Simulation summary

formula, space group, case, functional, remark, "mean in-plane stress, positive in tension [GPa]"
tetragonal CaCu2O4Sr, I4/mmm, (001)-plane biaxial strain: -1%, PBE, doubtful, -3.950
CsRbSn2Br6, P4/mmm, +1% biaxial strain in the (100) plane, r2SCAN, -, 0.527
orthorhombic AgCu2Sn, Amm2, "biaxially strained by +1.5% in the (100) plane, cell otherwise fixed", PBEsol, doubtful, 3.181
monoclinic GeN8Si5, Pm, (001)-plane biaxial strain: -4.5%, PBE, -, -21.73
tetragonal Ba2OPbSr, P4/mmm, (001)-plane biaxial strain: +3.6%, PBE, -, 1.859
AgAu2N, P4/mmm, "+1% biaxial strain in the (001) plane, other dimensions held", PBE, -, 2.437
R-Nb2O5, -, (001)-plane biaxial strain: +1%, PBE, -, 3.703
monoclinic AgGaSSe, Pm, (010)-plane biaxial strain: -0.75%, PBE+D3(BJ), -, -0.919
monoclinic Ge3N8Si3, Pm, (010)-plane biaxial strain: +2%, PBEsol, -, 9.027
t-HfO2, -, (110)-plane biaxial strain: +2%, PBEsol, -, 7.986
orthorhombic O5TiW, Amm2, (001)-plane biaxial strain: +2.4%, r2SCAN, -, 11.90
orthorhombic ClCuInP, I212121, (001)-plane biaxial strain: -1%, PBEsol, doubtful, -0.658